Calculated properties

Formula  Symmetry  Method  Theoretical polarization switching field [MV/cm]
RbLi2I2Br  Pmn21  a switching path (energies and Berry phases in r2SCAN+rVV10)  23.4
K4CuIn5Se10  I-4  a symmetry test for polarity (on r2SCAN+rVV10's structure)  0
baria  P6_3/mmc  a symmetry test for polarity (on r2SCAN's structure)  0
ilmenite-type zinc metatitanate  R-3  a symmetry test for polarity (on r2SCAN's structure)  0
RbBiF4  Pnma  a symmetry test for polarity (on r2SCAN's structure)  0
InMoO3  R3c  a switching path (energies and Berry phases in r2SCAN+U)  28.8
Bi2Ge3Se6  Cm  a switching path (energies and Berry phases in r2SCAN+D4)  3.4
KBiTi2O6  P4mm  a switching path (energies and Berry phases in r2SCAN)  11.5
Rb2BiSbF8  P2_1  a switching path (energies and Berry phases in r2SCAN)  19.7